{"formula": "monoclinic PdAg3Cu2Sn2", "sg": "Pm", "case": "(100) biaxial strain, ε = +0.5%", "xc": "DFT (PBE)", "computed E_gap [eV]": 0.00}
{"formula": "trigonal Al4PAsSb2", "sg": "P3m1", "case": "using the Ga4PAsSb2 cell parameters", "xc": "r2SCAN meta-GGA", "remark": "without LO-TO splitting", "ω_max(Γ) [cm^-1]": 435}